Relaxed structures from a DFT study of Mg at the Σ13 (431)[-111] symmetric tilt grain boundary in fcc Cu

They can include metastable forms and reference structures, such as a clean host or a free molecule. Learned potentials proposed many of the starting structures, and made any amorphous part.

A slab (204 Cu and 1 Mg atoms), relaxed in r2SCAN with the first 30 atoms held:
205
Lattice="8.2576 5.2632 0 -2.0644 10.5264 0 0 0 36.46" pbc="T T F"
Cu -0.029 3.389 15.951
Cu 2.035 8.652 15.951
Cu 4.101 13.914 15.951
Cu 2.105 2.071 16.213
Cu 4.17 7.334 16.213
Cu 6.234 12.597 16.213
Cu 0.033 5.803 16.358
Cu 6.226 5.803 16.358
Cu 2.098 11.066 16.358
Cu -0.005 1.479 17.526
Cu 4.051 5.285 17.508
Cu 2.059 6.742 17.526
Cu -0.078 10.548 17.508
Cu 6.115 10.548 17.508
Cu 4.125 12.004 17.526
Cu 4.105 2.859 17.551
Cu 1.799 4.215 17.596
Cu -0.025 8.122 17.551
Cu 6.169 8.122 17.551
Cu 3.864 9.479 17.596
Cu 5.928 14.742 17.596
Cu 0.005 5.762 18.693
Cu 6.199 5.762 18.693
Cu 2.071 11.025 18.693
Cu 2.086 2.026 18.859
Cu 4.151 7.29 18.859
Cu 6.215 12.553 18.859
Cu -0.052 3.346 19.14
Cu 2.012 8.609 19.14
Cu 4.077 13.871 19.14
Mg 4.005 11.448 5.837
Cu 4.19 4.812 6.48
Cu 0.032 10.072 6.49
Cu 6.241 10.079 6.482
Cu 0.019 3.403 6.797
Cu 2.098 8.694 6.777
Cu 4.169 13.955 6.778
Cu 6.199 12.511 7.039
Cu 2.06 1.969 7.091
Cu 4.142 7.231 7.086
Cu 0.024 5.825 7.388
Cu 6.216 5.834 7.395
Cu 2.028 11.063 7.444
Cu 2.08 4.396 7.709
Cu 4.141 9.631 7.729
Cu 6.207 14.927 7.729
Cu 4.134 2.943 8.028
Cu 0.004 8.211 8.051
Cu 6.199 8.218 8.066
Cu -0.002 1.542 8.408
Cu 2.073 6.81 8.392
Cu 4.123 12.086 8.445
Cu 4.13 5.409 8.803
Cu -0.021 10.672 8.833
Cu 6.205 10.687 8.824
Cu 0.018 3.993 9.15
Cu 6.211 3.999 9.163
Cu 2.073 9.235 9.179
Cu 2.081 2.582 9.504
Cu 4.141 7.837 9.515
Cu 6.207 13.111 9.5
Cu 0.03 6.431 9.837
Cu 6.218 6.425 9.848
Cu 2.082 11.685 9.86
Cu 2.086 5.01 10.197
Cu 4.147 10.27 10.199
Cu 6.204 15.535 10.216
Cu 4.145 3.58 10.519
Cu 0.007 8.842 10.536
Cu 6.207 8.847 10.529
Cu 0.022 2.174 10.904
Cu 2.085 7.426 10.913
Cu 4.152 12.703 10.92
Cu 4.156 6.018 11.246
Cu 0.023 11.287 11.258
Cu 6.222 11.291 11.255
Cu 0.024 4.598 11.582
Cu 6.214 4.595 11.599
Cu 2.086 9.854 11.598
Cu 2.077 3.186 11.964
Cu 4.139 8.447 11.968
Cu 6.204 13.711 11.972
Cu 0.031 7.027 12.297
Cu 6.225 7.029 12.296
Cu 2.097 12.292 12.299
Cu 0.039 0.355 12.671
Cu 2.105 5.614 12.669
Cu 4.168 10.878 12.663
Cu 6.207 9.442 12.95
Cu 4.141 4.175 12.95
Cu 0.011 9.441 12.955
Cu 0.02 2.78 13.394
Cu 2.083 8.039 13.399
Cu 4.149 13.305 13.404
Cu 2.108 1.385 13.717
Cu 4.172 6.645 13.711
Cu 6.237 11.91 13.719
Cu 0.047 5.196 14.007
Cu 6.24 5.196 14.011
Cu 2.111 10.459 14.011
Cu 2.052 3.799 14.463
Cu 4.117 9.062 14.463
Cu 6.181 14.328 14.468
Cu 0.03 7.641 14.771
Cu 6.224 7.641 14.77
Cu 2.095 12.904 14.772
Cu 0.074 0.948 15.131
Cu 2.14 6.209 15.132
Cu 4.204 11.471 15.13
Cu 4.161 4.747 15.292
Cu 0.032 10.011 15.294
Cu 6.226 10.01 15.291
Cu 4.114 4.695 19.724
Cu -0.015 9.957 19.724
Cu 6.178 9.958 19.724
Cu 0.04 0.893 19.914
Cu 2.104 6.156 19.914
Cu 4.168 11.42 19.913
Cu 0.001 7.591 20.292
Cu 6.195 7.592 20.292
Cu 2.065 12.855 20.291
Cu 2.02 3.752 20.602
Cu 4.085 9.016 20.601
Cu 6.149 14.279 20.601
Cu 0.003 5.145 21.045
Cu 6.196 5.145 21.045
Cu 2.067 10.409 21.045
Cu 2.071 1.326 21.339
Cu 4.135 6.59 21.339
Cu 6.199 11.853 21.339
Cu -0.011 2.723 21.666
Cu 2.053 7.986 21.667
Cu 4.117 13.249 21.667
Cu 4.109 4.129 22.088
Cu -0.021 9.392 22.088
Cu 6.173 9.393 22.088
Cu 0.002 0.301 22.385
Cu 2.066 5.564 22.385
Cu 4.131 10.827 22.384
Cu -0.005 6.976 22.758
Cu 6.188 6.976 22.758
Cu 2.059 12.239 22.758
Cu 2.044 3.132 23.089
Cu 4.109 8.395 23.089
Cu 6.173 13.658 23.089
Cu -0.012 4.542 23.465
Cu 6.181 4.542 23.465
Cu 2.052 9.805 23.465
Cu 4.119 5.969 23.8
Cu -0.01 11.232 23.801
Cu 6.183 11.232 23.801
Cu -0.012 2.121 24.142
Cu 2.052 7.384 24.142
Cu 4.117 12.647 24.142
Cu 4.11 3.534 24.514
Cu -0.019 8.797 24.514
Cu 6.175 8.797 24.514
Cu 2.049 4.955 24.848
Cu 4.114 10.219 24.847
Cu 6.178 15.482 24.848
Cu -0.014 6.371 25.208
Cu 6.179 6.37 25.208
Cu 2.051 11.633 25.207
Cu 2.044 2.521 25.556
Cu 4.108 7.784 25.555
Cu 6.173 13.048 25.556
Cu -0.022 3.938 25.914
Cu 6.171 3.938 25.914
Cu 2.042 9.201 25.914
Cu 4.107 5.361 26.256
Cu -0.022 10.625 26.257
Cu 6.171 10.625 26.256
Cu -0.015 1.518 26.604
Cu 2.049 6.781 26.604
Cu 4.114 12.044 26.604
Cu 4.102 2.932 26.951
Cu -0.027 8.196 26.952
Cu 6.166 8.196 26.951
Cu 2.04 4.342 27.289
Cu 4.105 9.605 27.288
Cu 6.169 14.869 27.289
Cu -0.04 5.765 27.641
Cu 6.153 5.765 27.64
Cu 2.024 11.028 27.64
Cu 2.027 1.889 28.055
Cu 4.092 7.152 28.055
Cu 6.156 12.416 28.056
Cu -0.038 3.301 28.391
Cu 2.026 8.564 28.392
Cu 4.09 13.828 28.391
Cu 4.098 4.745 28.734
Cu -0.03 10.008 28.735
Cu 6.163 10.008 28.734
Cu -0.022 0.91 29.056
Cu 2.042 6.173 29.056
Cu 4.106 11.436 29.056
Cu -0.03 7.588 29.363
Cu 6.164 7.588 29.363
Cu 2.035 12.851 29.363
Cu 2.042 3.755 29.655
Cu 4.106 9.019 29.654
Cu 6.17 14.282 29.654
Cu 0.006 5.16 29.958
Cu 6.199 5.16 29.957
Cu 2.07 10.423 29.958

A slab (203 Cu and 1 Mg atoms), relaxed in r2SCAN with the first 30 atoms held:
204
Lattice="8.2576 5.2632 0 -2.0644 10.5264 0 0 0 36.46" pbc="T T F"
Cu -0.029 3.389 15.951
Cu 2.035 8.652 15.951
Cu 4.101 13.914 15.951
Cu 2.105 2.071 16.213
Cu 4.17 7.334 16.213
Cu 6.234 12.597 16.213
Cu 0.033 5.803 16.358
Cu 6.226 5.803 16.358
Cu 2.098 11.066 16.358
Cu -0.005 1.479 17.526
Cu 4.051 5.285 17.508
Cu 2.059 6.742 17.526
Cu -0.078 10.548 17.508
Cu 6.115 10.548 17.508
Cu 4.125 12.004 17.526
Cu 4.105 2.859 17.551
Cu 1.799 4.215 17.596
Cu -0.025 8.122 17.551
Cu 6.169 8.122 17.551
Cu 3.864 9.479 17.596
Cu 5.928 14.742 17.596
Cu 0.005 5.762 18.693
Cu 6.199 5.762 18.693
Cu 2.071 11.025 18.693
Cu 2.086 2.026 18.859
Cu 4.151 7.29 18.859
Cu 6.215 12.553 18.859
Cu -0.052 3.346 19.14
Cu 2.012 8.609 19.14
Cu 4.077 13.871 19.14
Cu 4.169 4.811 6.498
Cu 0.04 10.074 6.499
Cu 6.234 10.074 6.499
Cu 0.014 3.401 6.796
Cu 2.079 8.664 6.796
Cu 4.143 13.928 6.796
Cu 2.069 1.975 7.095
Cu 4.133 7.238 7.095
Cu 6.198 12.501 7.095
Cu 0.015 5.821 7.392
Cu 6.208 5.821 7.393
Cu 2.08 11.084 7.393
Cu 2.07 4.393 7.723
Cu 4.134 9.656 7.723
Cu 6.199 14.92 7.723
Cu 4.125 2.948 8.06
Cu -0.003 8.212 8.06
Cu 6.19 8.211 8.06
Cu -0.001 1.538 8.403
Cu 2.064 6.801 8.404
Cu 4.128 12.064 8.404
Cu 4.125 5.416 8.816
Cu -0.004 10.679 8.816
Cu 6.189 10.679 8.816
Cu 0.012 3.988 9.157
Cu 6.205 3.988 9.158
Cu 2.077 9.251 9.157
Cu 2.073 2.583 9.513
Cu 4.137 7.846 9.514
Cu 6.201 13.109 9.514
Cu 0.023 6.425 9.843
Cu 6.217 6.425 9.843
Cu 2.088 11.689 9.843
Cu 2.081 5.009 10.207
Cu 4.146 10.272 10.207
Cu 6.21 15.536 10.207
Cu 4.14 3.582 10.53
Cu 0.011 8.846 10.53
Cu 6.205 8.846 10.53
Cu 0.019 2.17 10.907
Cu 2.083 7.433 10.907
Cu 4.148 12.696 10.908
Cu 0.026 11.287 11.25
Cu 4.154 6.024 11.25
Cu 6.219 11.287 11.25
Cu 0.022 4.595 11.588
Cu 6.215 4.595 11.589
Cu 2.086 9.858 11.588
Cu 2.074 3.185 11.971
Cu 4.138 8.448 11.972
Cu 6.203 13.711 11.972
Cu 0.031 7.028 12.297
Cu 6.224 7.028 12.296
Cu 2.095 12.291 12.297
Cu 0.039 0.353 12.669
Cu 2.104 5.616 12.669
Cu 4.168 10.88 12.669
Cu 4.14 4.178 12.952
Cu 0.012 9.441 12.952
Cu 6.205 9.441 12.952
Cu 0.018 2.778 13.397
Cu 2.082 8.041 13.397
Cu 4.147 13.305 13.398
Cu 2.107 1.383 13.715
Cu 4.172 6.646 13.715
Cu 6.236 11.91 13.715
Cu 0.046 5.195 14.009
Cu 6.239 5.195 14.009
Cu 2.11 10.458 14.009
Cu 2.051 3.8 14.466
Cu 4.116 9.063 14.467
Cu 6.181 14.326 14.467
Cu 0.03 7.641 14.772
Cu 6.223 7.64 14.771
Cu 2.094 12.904 14.771
Cu 0.075 0.947 15.131
Cu 2.139 6.21 15.132
Cu 4.203 11.472 15.132
Cu 4.161 4.747 15.293
Cu 0.032 10.011 15.293
Cu 6.225 10.01 15.293
Cu 4.115 4.696 19.724
Cu -0.014 9.958 19.724
Cu 6.179 9.959 19.724
Cu 0.04 0.893 19.913
Cu 2.105 6.157 19.914
Cu 4.169 11.42 19.916
Cu 0.002 7.592 20.292
Cu 6.195 7.592 20.289
Cu 2.066 12.855 20.292
Cu 2.021 3.753 20.601
Cu 4.085 9.016 20.602
Cu 6.15 14.279 20.6
Cu 0.003 5.146 21.046
Cu 6.197 5.145 21.048
Cu 2.068 10.408 21.045
Cu 2.071 1.326 21.338
Cu 4.136 6.59 21.34
Cu 6.2 11.853 21.339
Cu -0.011 2.723 21.668
Cu 2.054 7.986 21.668
Cu 4.118 13.251 21.67
Cu 4.11 4.13 22.088
Cu -0.019 9.392 22.089
Cu 6.173 9.392 22.087
Cu 0.003 0.3 22.382
Cu 2.068 5.565 22.385
Cu 4.131 10.828 22.388
Cu -0.002 6.977 22.759
Cu 6.19 6.976 22.754
Cu 2.061 12.239 22.757
Cu 2.045 3.131 23.087
Cu 4.109 8.394 23.089
Cu 6.175 13.659 23.088
Cu -0.011 4.542 23.464
Cu 6.183 4.543 23.473
Cu 2.054 9.803 23.465
Cu 4.123 5.97 23.804
Cu -0.008 11.23 23.799
Cu 6.186 11.232 23.801
Cu -0.013 2.118 24.145
Cu 2.056 7.384 24.147
Cu 4.118 12.65 24.147
Cu 4.112 3.533 24.511
Cu -0.015 8.798 24.516
Cu 6.174 8.795 24.509
Cu 2.051 4.955 24.844
Cu 4.116 10.215 24.848
Cu 6.182 15.483 24.846
Cu -0.009 6.372 25.208
Cu 6.183 6.372 25.21
Cu 2.052 11.629 25.204
Cu 2.04 2.515 25.552
Cu 4.112 7.785 25.563
Cu 6.177 13.052 25.554
Cu -0.027 3.936 25.908
Cu 6.174 3.945 25.928
Cu 2.048 9.201 25.919
Cu 4.112 5.363 26.253
Cu -0.019 10.625 26.259
Cu 6.174 10.624 26.252
Cu -0.018 1.515 26.617
Cu 2.058 6.78 26.612
Cu 4.117 12.04 26.601
Cu 4.102 2.92 26.934
Cu 6.17 8.196 26.947
Cu -0.02 8.199 26.955
Cu 2.022 4.333 27.271
Cu 4.11 9.606 27.296
Cu 6.171 14.879 27.288
Cu -0.037 5.766 27.637
Cu 2.031 11.032 27.643
Cu 6.152 5.763 27.685
Cu 6.161 12.423 28.041
Cu 2.033 1.886 28.062
Cu 4.105 7.149 28.082
Cu -0.025 3.302 28.388
Cu 2.036 8.567 28.4
Cu 4.098 13.838 28.391
Cu 4.054 4.722 28.67
Cu -0.022 10.013 28.74
Cu 6.167 10.035 28.728
Cu -0.039 0.901 29.078
Cu 2.044 6.168 29.06
Cu 4.115 11.451 29.063
Cu -0.016 7.58 29.361
Cu 6.188 7.646 29.354
Cu 2.052 12.871 29.371
Cu 6.197 14.267 29.64
Cu 2.045 3.754 29.66
Cu 4.117 9.033 29.666
Cu 0.008 5.154 29.958
Cu 2.077 10.437 29.959
Mg 6.016 5.132 30.29

A slab (203 Cu and 1 Mg atoms), relaxed in r2SCAN with the first 30 atoms held:
204
Lattice="8.2576 5.2632 0 -2.0644 10.5264 0 0 0 36.46" pbc="T T F"
Cu -0.029 3.389 15.951
Cu 2.035 8.652 15.951
Cu 4.101 13.914 15.951
Cu 2.105 2.071 16.213
Cu 4.17 7.334 16.213
Cu 6.234 12.597 16.213
Cu 0.033 5.803 16.358
Cu 6.226 5.803 16.358
Cu 2.098 11.066 16.358
Cu -0.005 1.479 17.526
Cu 4.051 5.285 17.508
Cu 2.059 6.742 17.526
Cu -0.078 10.548 17.508
Cu 6.115 10.548 17.508
Cu 4.125 12.004 17.526
Cu 4.105 2.859 17.551
Cu 1.799 4.215 17.596
Cu -0.025 8.122 17.551
Cu 6.169 8.122 17.551
Cu 3.864 9.479 17.596
Cu 5.928 14.742 17.596
Cu 0.005 5.762 18.693
Cu 6.199 5.762 18.693
Cu 2.071 11.025 18.693
Cu 2.086 2.026 18.859
Cu 4.151 7.29 18.859
Cu 6.215 12.553 18.859
Cu -0.052 3.346 19.14
Cu 2.012 8.609 19.14
Cu 4.077 13.871 19.14
Cu 4.169 4.811 6.499
Cu 0.04 10.074 6.499
Cu 6.234 10.074 6.499
Cu 0.014 3.401 6.796
Cu 2.079 8.664 6.796
Cu 4.143 13.927 6.796
Cu 2.069 1.974 7.096
Cu 4.133 7.238 7.095
Cu 6.198 12.501 7.095
Cu 0.015 5.821 7.393
Cu 6.208 5.821 7.393
Cu 2.079 11.084 7.393
Cu 2.07 4.393 7.723
Cu 4.134 9.656 7.723
Cu 6.199 14.919 7.724
Cu 4.126 2.948 8.06
Cu -0.003 8.211 8.06
Cu 6.19 8.212 8.06
Cu -0.001 1.537 8.404
Cu 2.063 6.8 8.404
Cu 4.128 12.064 8.404
Cu 4.125 5.416 8.816
Cu -0.004 10.679 8.816
Cu 6.189 10.679 8.816
Cu 0.012 3.988 9.158
Cu 6.205 3.988 9.157
Cu 2.077 9.251 9.157
Cu 2.073 2.583 9.514
Cu 4.137 7.846 9.514
Cu 6.202 13.109 9.514
Cu 0.023 6.425 9.843
Cu 6.216 6.425 9.843
Cu 2.088 11.689 9.843
Cu 2.081 5.009 10.207
Cu 4.145 10.272 10.207
Cu 6.21 15.535 10.208
Cu 4.14 3.582 10.53
Cu 0.011 8.845 10.53
Cu 6.204 8.845 10.53
Cu 0.019 2.17 10.908
Cu 2.083 7.433 10.908
Cu 4.148 12.696 10.908
Cu 4.154 6.024 11.25
Cu 0.026 11.287 11.251
Cu 6.219 11.287 11.25
Cu 0.022 4.594 11.589
Cu 6.215 4.595 11.588
Cu 2.086 9.858 11.588
Cu 2.074 3.184 11.972
Cu 4.138 8.448 11.972
Cu 6.203 13.711 11.972
Cu 0.031 7.028 12.297
Cu 6.224 7.028 12.297
Cu 2.095 12.291 12.297
Cu 0.039 0.353 12.669
Cu 2.104 5.616 12.669
Cu 4.168 10.88 12.669
Cu 4.141 4.178 12.952
Cu 0.012 9.441 12.953
Cu 6.205 9.441 12.952
Cu 0.018 2.778 13.398
Cu 2.083 8.041 13.397
Cu 4.147 13.305 13.397
Cu 2.107 1.383 13.716
Cu 4.172 6.646 13.715
Cu 6.236 11.909 13.715
Cu 0.046 5.195 14.009
Cu 6.239 5.195 14.009
Cu 2.11 10.458 14.009
Cu 2.052 3.8 14.466
Cu 4.116 9.063 14.467
Cu 6.181 14.326 14.467
Cu 0.03 7.64 14.771
Cu 6.223 7.641 14.771
Cu 2.094 12.904 14.771
Cu 0.075 0.946 15.132
Cu 2.139 6.21 15.131
Cu 4.203 11.473 15.132
Cu 4.161 4.747 15.293
Cu 0.032 10.01 15.293
Cu 6.225 10.01 15.293
Cu 4.114 4.696 19.723
Cu -0.015 9.959 19.724
Cu 6.179 9.958 19.725
Cu 0.039 0.894 19.915
Cu 2.104 6.156 19.913
Cu 4.169 11.419 19.914
Cu 0.001 7.592 20.29
Cu 6.195 7.592 20.293
Cu 2.066 12.856 20.29
Cu 2.021 3.752 20.602
Cu 4.085 9.015 20.602
Cu 6.149 14.28 20.601
Cu 0.003 5.145 21.047
Cu 6.196 5.145 21.045
Cu 2.067 10.408 21.044
Cu 2.071 1.328 21.339
Cu 4.135 6.589 21.342
Cu 6.199 11.853 21.34
Cu -0.011 2.724 21.67
Cu 2.054 7.986 21.668
Cu 4.118 13.25 21.668
Cu 4.109 4.13 22.086
Cu -0.021 9.393 22.087
Cu 6.174 9.392 22.09
Cu 0.002 0.302 22.386
Cu 2.067 5.563 22.383
Cu 4.131 10.827 22.386
Cu -0.005 6.977 22.754
Cu 6.189 6.976 22.759
Cu 2.061 12.24 22.755
Cu 2.046 3.133 23.092
Cu 4.11 8.393 23.091
Cu 6.174 13.659 23.09
Cu -0.011 4.543 23.472
Cu 6.183 4.542 23.465
Cu 2.052 9.804 23.462
Cu 4.119 5.965 23.806
Cu -0.01 11.235 23.8
Cu 6.184 11.233 23.802
Cu -0.01 2.124 24.147
Cu 2.052 7.379 24.143
Cu 4.118 12.647 24.144
Cu 4.113 3.535 24.51
Cu -0.02 8.797 24.51
Cu 6.176 8.796 24.516
Cu 4.114 10.216 24.847
Cu 6.179 15.485 24.849
Cu 2.05 4.955 24.852
Cu -0.013 6.375 25.203
Cu 6.179 6.368 25.208
Cu 2.053 11.634 25.201
Cu 2.047 2.528 25.561
Cu 4.104 7.775 25.556
Cu 6.175 13.051 25.56
Cu -0.017 3.942 25.926
Cu 6.175 3.939 25.914
Cu 2.041 9.194 25.905
Cu -0.019 10.627 26.248
Cu 4.103 5.354 26.267
Cu 6.171 10.624 26.254
Cu -0.013 1.526 26.608
Cu 2.049 6.772 26.613
Cu 4.118 12.043 26.607
Cu 4.106 2.934 26.943
Cu 6.156 8.187 26.946
Cu -0.023 8.206 26.951
Cu 2.04 4.334 27.333
Cu 4.097 9.592 27.281
Cu 6.176 14.882 27.291
Cu -0.039 5.778 27.63
Cu 6.157 5.767 27.64
Cu 2.03 11.019 27.623
Cu 2.037 1.9 28.047
Cu 4.084 7.134 28.071
Cu 6.169 12.421 28.066
Cu -0.057 3.327 28.399
Cu 2.028 8.57 28.387
Cu 4.112 13.834 28.384
Cu 4.088 4.726 28.747
Cu -0.028 10.036 28.735
Cu 6.138 9.997 28.708
Cu -0.015 0.942 29.07
Cu 2.013 6.173 29.072
Cu 4.127 11.423 29.05
Cu 2.099 12.823 29.331
Cu -0.023 7.636 29.366
Cu 6.16 7.592 29.368
Cu 4.097 9.012 29.656
Cu 6.174 14.308 29.656
Mg 1.984 3.625 30.047
Cu 6.191 5.166 29.954
Cu -0.106 5.252 29.955
Cu 2.073 10.43 29.954

A slab (203 Cu and 1 Mg atoms), relaxed in r2SCAN with the first 30 atoms held:
204
Lattice="8.2576 5.2632 0 -2.0644 10.5264 0 0 0 36.46" pbc="T T F"
Cu -0.029 3.389 15.951
Cu 2.035 8.652 15.951
Cu 4.101 13.914 15.951
Cu 2.105 2.071 16.213
Cu 4.17 7.334 16.213
Cu 6.234 12.597 16.213
Cu 0.033 5.803 16.358
Cu 6.226 5.803 16.358
Cu 2.098 11.066 16.358
Cu -0.005 1.479 17.526
Cu 4.051 5.285 17.508
Cu 2.059 6.742 17.526
Cu -0.078 10.548 17.508
Cu 6.115 10.548 17.508
Cu 4.125 12.004 17.526
Cu 4.105 2.859 17.551
Cu 1.799 4.215 17.596
Cu -0.025 8.122 17.551
Cu 6.169 8.122 17.551
Cu 3.864 9.479 17.596
Cu 5.928 14.742 17.596
Cu 0.005 5.762 18.693
Cu 6.199 5.762 18.693
Cu 2.071 11.025 18.693
Cu 2.086 2.026 18.859
Cu 4.151 7.29 18.859
Cu 6.215 12.553 18.859
Cu -0.052 3.346 19.14
Cu 2.012 8.609 19.14
Cu 4.077 13.871 19.14
Cu 4.169 4.811 6.5
Cu 0.039 10.074 6.5
Cu 6.233 10.074 6.5
Cu 0.013 3.401 6.797
Cu 2.077 8.664 6.797
Cu 4.142 13.927 6.798
Cu 2.068 1.974 7.096
Cu 4.132 7.238 7.096
Cu 6.197 12.501 7.097
Cu 0.014 5.821 7.394
Cu 6.207 5.821 7.394
Cu 2.078 11.084 7.393
Cu 2.069 4.393 7.724
Cu 4.133 9.656 7.724
Cu 6.198 14.919 7.724
Cu 4.124 2.948 8.061
Cu -0.004 8.211 8.06
Cu 6.189 8.211 8.061
Cu -0.002 1.537 8.405
Cu 2.063 6.801 8.405
Cu 4.127 12.064 8.405
Cu 4.124 5.416 8.816
Cu -0.005 10.679 8.816
Cu 6.188 10.679 8.817
Cu 0.011 3.988 9.158
Cu 6.205 3.988 9.159
Cu 2.075 9.251 9.158
Cu 2.072 2.583 9.514
Cu 4.136 7.846 9.515
Cu 6.2 13.109 9.515
Cu 0.022 6.425 9.844
Cu 6.216 6.425 9.844
Cu 2.086 11.688 9.844
Cu 2.08 5.009 10.208
Cu 4.144 10.272 10.208
Cu 6.209 15.535 10.208
Cu 4.139 3.582 10.53
Cu 0.01 8.845 10.53
Cu 6.203 8.845 10.53
Cu 0.018 2.17 10.908
Cu 2.082 7.433 10.908
Cu 4.147 12.696 10.908
Cu 4.154 6.023 11.251
Cu 0.025 11.287 11.251
Cu 6.218 11.287 11.251
Cu 0.021 4.594 11.589
Cu 6.214 4.594 11.589
Cu 2.085 9.857 11.589
Cu 2.073 3.185 11.972
Cu 4.138 8.448 11.972
Cu 6.202 13.711 11.972
Cu 0.03 7.028 12.297
Cu 6.223 7.028 12.298
Cu 2.095 12.291 12.297
Cu 0.039 0.353 12.669
Cu 2.103 5.616 12.669
Cu 4.167 10.879 12.669
Cu 4.14 4.178 12.953
Cu 0.011 9.441 12.953
Cu 6.204 9.441 12.953
Cu 0.018 2.778 13.397
Cu 2.082 8.041 13.397
Cu 4.147 13.304 13.398
Cu 2.107 1.383 13.715
Cu 4.172 6.646 13.716
Cu 6.236 11.909 13.716
Cu 0.046 5.195 14.009
Cu 6.239 5.195 14.01
Cu 2.11 10.458 14.009
Cu 2.051 3.8 14.467
Cu 4.116 9.062 14.466
Cu 6.18 14.326 14.467
Cu 0.03 7.64 14.771
Cu 6.223 7.64 14.772
Cu 2.094 12.903 14.771
Cu 0.074 0.946 15.132
Cu 2.139 6.209 15.132
Cu 4.203 11.472 15.132
Cu 4.161 4.746 15.293
Cu 0.032 10.01 15.293
Cu 6.225 10.01 15.293
Cu 4.113 4.694 19.723
Cu -0.015 9.957 19.725
Cu 6.178 9.957 19.723
Cu 0.039 0.892 19.913
Cu 2.103 6.158 19.915
Cu 4.168 11.418 19.914
Cu 0.001 7.592 20.292
Cu 6.194 7.591 20.29
Cu 2.065 12.855 20.292
Cu 2.02 3.753 20.601
Cu 4.084 9.015 20.602
Cu 6.149 14.278 20.602
Cu 0.001 5.145 21.045
Cu 6.194 5.142 21.045
Cu 2.066 10.408 21.047
Cu 2.07 1.326 21.339
Cu 4.133 6.59 21.338
Cu 6.198 11.851 21.339
Cu -0.013 2.723 21.666
Cu 2.052 7.988 21.67
Cu 4.116 13.247 21.668
Cu 4.106 4.129 22.087
Cu -0.021 9.393 22.09
Cu 6.171 9.391 22.086
Cu 0.001 0.3 22.382
Cu 2.063 5.565 22.387
Cu 4.129 10.826 22.387
Cu -0.006 6.977 22.757
Cu 6.186 6.973 22.754
Cu 2.058 12.239 22.76
Cu 2.042 3.132 23.087
Cu 4.107 8.395 23.091
Cu 6.172 13.655 23.089
Cu -0.015 4.541 23.464
Cu 6.178 4.537 23.466
Cu 2.053 9.808 23.471
Cu 4.115 5.968 23.8
Cu -0.009 11.233 23.803
Cu 6.181 11.228 23.8
Cu -0.015 2.119 24.138
Cu 2.05 7.388 24.146
Cu 4.113 12.643 24.147
Cu 4.105 3.533 24.513
Cu -0.017 8.799 24.516
Cu 6.172 8.793 24.508
Cu 2.045 4.954 24.848
Cu 6.177 15.48 24.84
Cu 4.114 10.22 24.856
Cu -0.019 6.369 25.204
Cu 6.175 6.366 25.202
Cu 2.053 11.635 25.217
Cu 6.167 13.045 25.549
Cu 2.039 2.521 25.554
Cu 4.106 7.787 25.556
Cu -0.028 3.933 25.911
Cu 6.166 3.932 25.914
Cu 2.049 9.209 25.926
Cu 4.103 5.36 26.256
Cu -0.02 10.628 26.257
Cu 6.162 10.618 26.255
Cu -0.02 1.513 26.599
Cu 2.046 6.78 26.602
Cu 4.11 12.036 26.639
Cu -0.018 8.2 26.944
Cu 6.159 8.191 26.942
Cu 4.093 2.928 26.953
Cu 2.035 4.34 27.288
Cu 4.1 9.62 27.314
Cu 6.168 14.872 27.274
Cu -0.037 5.758 27.628
Cu 6.145 5.774 27.637
Cu 2.033 11.037 27.661
Cu 4.082 7.159 28.047
Cu 6.175 12.416 28.011
Cu 2.017 1.884 28.057
Cu -0.04 3.286 28.387
Cu 2.018 8.57 28.397
Cu 4.064 13.849 28.367
Cu 4.08 4.757 28.736
Cu -0.041 10.006 28.732
Cu 6.17 9.972 28.716
Cu -0.034 0.893 29.054
Cu 2.026 6.18 29.056
Cu -0.048 7.585 29.361
Cu 6.155 7.571 29.364
Cu 1.993 12.867 29.37
Cu 6.138 14.244 29.637
Cu 2.013 3.771 29.655
Cu 4.094 9 29.673
Mg 4.385 11.658 29.754
Cu 6.189 5.139 29.96
Cu -0.026 5.164 29.951
Cu 2.064 10.427 29.968
